Simulation summary

Q: What does r2SCAN meta-GGA give for an interstitial Pd atom in amorphous hydrogenated silicon carbonitride, a-SiCN:H, containing 39 at.% H (charge -1, Fermi level at mid-gap, mean over cells' lowest sites) (remark: not checked against measurements; the glass is a bond-switching model)?
A: The solution energy (against bulk Pd) is 2.05 eV and the solution energy (against a free Pd atom) is -2.04 eV.

Q: What does PBEsol on HSE06 geometries give for the F_O-Hf_Al complex in α-Al₂O₃ (charge +1, spin 1/2, about C1 symmetry, nucleus: F with 2 Al at 1.77 to 1.96 Å and 1 Hf at 2.10 Å, part of the defect, 2.1 Å from the atom with the most spin) (remark: in a test radical the isotropic part was over 25% off the all-electron value)?
A: The isotropic ¹⁹F hyperfine coupling a is 342 MHz and the axial ¹⁹F hyperfine coupling b (A∥ = a + 2b) is 83.6 MHz.

Q: What does DD-r2SCAN give for Moᵢ in GaAs (net spin 1 μB at charge +1 and 0 μB at charge 0) (remark: from an extrapolated curve; such barriers missed their lab check, and real ones can be far lower)?
A: The classical capture barrier from the configuration-coordinate curves (hole capture at charge 0) is 0.89 eV.

Q: What does r2SCAN (VASP) give for Ca on Cd's site at the I2 stacking fault on (0001) in CdSe (P63mc) (charge 0)?
A: The relaxation volume (far from the fault) is 11.9 Å³.

Q: What does r2SCAN+rVV10 give for a single W adatom at a B step (with a triangular microfacet) of Al(111) (remark: this method missed its lab check on metal adatoms; the adatom is metastable, as it's lower once it enters or rearranges the surface; the adatom is partly embedded, or the surface buckles under it)?
A: The adsorption energy at the step's foot, from the free atom (negative if bound) is -5.529 eV.

Q: What does r2SCAN meta-GGA give for an H atom (of a hydroxyl; nearest O at 0.966 and 2.19 Å; its O has Ga at 1.88 Å (which has 5 O), Zn at 2.09 Å (5 O)) at interstitial H (charge -1; as a hydroxyl; nearest metals Ga at 2.4 Å, Zn at 2.7 Å, Ga at 2.7 Å, Ga at 3.0 Å and Zn at 3.1 Å) in non-crystalline Ga-Zn oxide of metal composition Ga:Zn = 2:1 (remark: such values missed their lab check, which had only other elements; a learned potential made the glass; metals trap two of the electrons)?
A: The quadrupole coupling C_Q of ²H is 0.297 MHz and the field-gradient asymmetry η is 0.03.

Task: estimate the optB88-vdW//rev-vdW-DF2 result for the reaction Al(C2H5)3* → Al(C2H5)2* + C2H5* on Al-terminated γ-TiAl(110) precovered with 17.5 F per nm² (1.37 nm² cell) (remark: the same calculation in rev-vdW-DF2 missed its lab check on clean surfaces' barriers; the surface itself rearranges; the layer has a lower arrangement that the search missed; the barrier may be too high, as the path starts above the reactants' lowest state; the search may have missed a lower arrangement of the layer; may include a further rebuilding of the surface).
Answer: activation barrier from the adsorbed reactant 0.85 eV

Task: estimate the ωB97M-V/SMD//B3LYP-D4 result for acidic Si–O hydrolysis (cluster: Si(CH₃)(OH)₂-OSiH₃, model for: low-k SiCOH, etchant: aq. H₃O⁺) (4 further explicit waters, etchant at 1 mol/L, associative path) (remark: this method missed its lab check; probably too high, as the hydronium must stay beside the bond).
Answer: electronic energy of the reactant complex relative to the separated reactants -42.0 kJ/mol, electronic energy of the first transition state relative to the separated reactants (Si-O forms and 2 H transfers) 14.6 kJ/mol, electronic energy of the intermediate relative to the separated reactants (adduct) 12.9 kJ/mol, electronic energy of the second transition state relative to the separated reactants (Si-O breaks and H transfer) 21.1 kJ/mol and electronic energy of the product complex relative to the separated reactants -21.5 kJ/mol

Task: estimate the transition-state theory on rev-vdW-DF2 with r2SCAN+rVV10's prefactor result for a single Pt adatom on the bare wurtzite ZnO(101̄0) surface (remark: the same calculation in r2SCAN+rVV10 missed its lab check on barriers; the adatom is metastable, as it's lower once it enters or rearranges the surface).
Answer: rate per path of hopping in the easiest direction (25 °C) 45000 s⁻¹, rate per path of hopping in the easiest direction (100 °C) 1.3e+06 s⁻¹, rate per path of hopping in the easiest direction (250 °C) 6.2e+07 s⁻¹ and rate per path of hopping in the easiest direction (400 °C) 5.3e+08 s⁻¹

Task: estimate the HSE06 ΔSCF on r2SCAN+rVV10 geometries result for a surface Zr atom (bonded to 6 O, and to O of the adsorbate; 1.1 Å below the adsorbate-free surface's top heavy atom) beside reacted acetylacetone (enol) (split into C5H7O2 (on Zr) and H (on O)) on hydroxylated monoclinic ZrO2(001), with 7.5 bridging OH per nm² (coverage 0.93 per nm²) (remark: its lab check passed, but had no case like this; other products may be lower; less sure for a transition metal in a compound).
Answer: core-level Zr 3d5/2 binding-energy shift (relative to the substrate's own line) 0.37 eV

Task: estimate the PBE0-D3(BJ)//ωB97X-D3(BJ) result for the gas-phase protolysis MgCp2 + CH3OH → Mg(CH3O)Cp + CpH (remark: the same calculation in ωB97M-V missed its lab check on activation energies; the saddle lies below the separated products).
Answer: activation enthalpy at 298 K (from separated reactants, singlet path) 10.9 kJ/mol

Task: estimate the PBE0-D3(BJ)//ωB97X-D3(BJ) result for the gas-phase reaction Ru(OH)₂Cl₂ + H₂O → Ru(OH)₃Cl + HCl (remark: the same calculation in ωB97M-V missed its lab check on activation energies; the saddle lies below the separated products).
Answer: activation enthalpy at 298 K (from separated reactants, singlet path) -13.9 kJ/mol

Task: estimate the RPBE result for an individual titanium atom adsorbed on the (110) surface of copper under an equibiaxial compressive strain of 3% (remark: not checked against measurements; the adatom is metastable, as it's lower once it enters or rearranges the surface).
Answer: hopping diffusion barrier in the easiest direction 0.125 eV, hopping diffusion barrier in the second easiest direction 1.440 eV and barrier for exchange with a surface atom 0.086 eV

Task: estimate the r2SCAN+rVV10 result for polar orthorhombic Pca2₁ ZrO₂ with Al on an Zr site paired with a vacant O site at the 180° domain wall on (010) (with the tetragonal pattern kept and the polar layers in register, charge +1, defect at (0, 0, 0) and (0.25, -0.25, -0.25) of the non-polar parent's cell, 3-fold O site, one defect per 54 Å² of wall) (remark: not checked against measurements; uncorrected for its images' field, which can attract the wall).
Answer: size of its energy difference between the two domains 0.166 eV

Task: estimate the r2SCAN meta-GGA result for Fe_Si in cubic CoSi₂ (Fm3̄m, #225).
Answer: Bader charge of Fe 0.47 e, magnetic moment of Fe 2.51 μB, relaxation volume 1.0 Å³, shortest Fe-Co distance 2.28 Å and shortest Fe-Si distance 2.67 Å

Q: What does HSE06 hybrid DFT give for V_O + H near the interface of a-HfO₂ on a-Al₂O₃ (5.0 Å into the amorphous Al2O3 from interface 1) (remark: one site in one model)?
A: The net spin moment (charge state 0) is 1 μB, the length of the H atom's shortest bond, to Al (charge state 0) is 1.697 Å, the intrinsic atomic orbital (IAO) charge of the H atom (charge state 0) is -0.25 e and the largest Hirshfeld spin of one atom, on Al (charge state 0) is 0.43 μB.